DFT results

HSE06 predicts that a 2D sheet of Pb2SSe (remark: doubtful) has an E_vac − E_CBM of 2.73 eV. SCAN gives a 2D sheet of BiSbSe2Te (biaxially strained in plane by +1%) an E_vac − E_CBM of 5.01 eV.